First-principles data

Calculations on NaIr2O6 (space group P-31m) with r2SCAN yield a heat of formation of -0.9 eV per atom.

Calculations on Na$_{2}$BaTeCl$_{2}$ (space group P$\bar{3}$m1) with vdW-DF-cx yield a mass per unit volume of 3.33 g/cm^3.

With r2SCAN, we obtain for selenious anhydride (space group Pmc2$_{1}$) a calculated direct band gap of 4.40 eV.

With r2SCAN with independent particles and HSE06's gap, we obtain for boron trisulfide (space group Cm) a high-frequency dielectric constant ε$_{∞}$ in the independent-particle approximation of 3.89, an Abbe number of 11.2, a variation of the optical absorption onset with polarisation of 0.21 eV and an α at λ = 589 nm of 0.00 per μm.

With r2SCAN+rVV10, from the optical spectrum, we obtain for LiInI (lithium indium iodide) (space group I4/mmm) a ħω_p (Drude) of 4.50 eV.

Calculations on CaSb$_{2}$S$_{3}$I$_{2}$ (space group C2/m) with HSE06 yield a calculated direct band gap of 2.01 eV.

Calculations on MgHgPO$_{4}$ (space group P$\bar{1}$) with r2SCAN yield a heat of formation of -2.2 eV per atom.

With r2SCAN, we obtain for AgIr$_{2}$S$_{4}$ (silver iridium sulfide) (space group Fd$\bar{3}$m) a ħω_p (minimum over directions) of 2.09 eV, a ħω_p (largest principal component) of 2.09 eV, an RMS Fermi velocity v$_{F}$,rms of 2.03 10⁵ m/s, a resistivity × mean free path (ρλ) of 24.2 10⁻¹⁶ Ω m², a ρλ figure of merit along the optimum axis of 24.2 10⁻¹⁶ Ω m² and a resistivity times electron mean free path along the axis where the product is largest of 24.2 10⁻¹⁶ Ω m².

Calculations on RaH$_{2}$ (radium hydride) (space group P4/nmm) with LDA yield a TD-DFT optical penetration depth δ$_{p}$ at λ = 30.4 nm of 132.2 nm, a TD-DFT optical penetration depth δ$_{p}$ at λ = 58.4 nm of 8.4 nm, a reflectivity at 30.4 nm (TDDFT) of 0.19 %, a reflectivity at 58.4 nm (TDDFT) of 9.3 % and an α⁻¹(30.4 nm)/α⁻¹(58.4 nm) of 15.7.

With r2SCAN, we obtain for SrAl$_{2}$Se$_{4}$ (strontium aluminum selenide) (space group Cccm) (remark: without LO-TO splitting) a highest optical phonon frequency at Γ of 436 cm⁻¹.

With r2SCAN, we obtain for TeSeO$_{4}$ (space group P2$_{1}$) an electronic contribution to the dielectric constant of 4.92.

Calculations on Zn$_{3}$Te$_{2}$I$_{2}$ (space group P$\bar{4}$m2) with r2SCAN+D4 yield a net magnetic moment μ of 0.0 μB/atom.